{"compound": "Mg₂MnSc₂S₆", "space_group": "No. 12", "system": "T/K = 600", "method": "r2SCAN meta-GGA", "κL,a [W m⁻¹ K⁻¹]": 1.9, "phonon thermal conductivity along b [W m⁻¹ K⁻¹]": 1.3, "lattice part of the thermal conductivity along c [W m⁻¹ K⁻¹]": 1.6}
{"compound": "alpha-TeO2", "space_group": "P41212", "system": "at 300 K", "method": "r2SCAN meta-GGA", "κL,a [W m⁻¹ K⁻¹]": 3.2, "phonon thermal conductivity along b [W m⁻¹ K⁻¹]": 3.2, "lattice part of the thermal conductivity along c [W m⁻¹ K⁻¹]": 3.4, "experiment": "thermal conductivity = 3 W/(m K) (paratellurite, in the basal plane), thermal conductivity = 3 W/(m K) (paratellurite, single crystal)"}